Computed values

Compound & Space group & System & Theory & Remark & Result \\
\hline
zirconium disilicide & Cmcm & site-exchange disorder, long-range order parameter 0.76, where 1 is ordered and 0 random & GGA-PBEsol & the lattice partly rebuilt itself on relaxing & typical Zr–Zr nearest-neighbor distance 3.25 Å; typical nearest-neighbor distance from Zr to Si 2.68 Å; typical Si–Si nearest-neighbor distance 2.43 Å \\
molybdenum & Im-3m & random substitution of molybdenum by zirconium, 6.0 per 100 lattice sites & GGA-PBEsol & - & typical Zr–Zr nearest-neighbor distance 3.26 Å; typical nearest-neighbor distance from Zr to Mo 2.73 Å; typical Mo–Mo nearest-neighbor distance 2.67 Å \\
scandium trialuminide & Pm-3m & random substitution of scandium by zirconium, 12.0 per 100 lattice sites, or 48% of the Sc sites & GGA-PBEsol & - & typical Zr–Zr nearest-neighbor distance 4.06 Å; typical nearest-neighbor distance from Zr to Sc 4.07 Å; typical nearest-neighbor distance from Zr to Al 2.87 Å; typical Sc–Sc nearest-neighbor distance 4.07 Å; typical nearest-neighbor distance from Sc to Al 2.86 Å; typical Al–Al nearest-neighbor distance 2.87 Å \\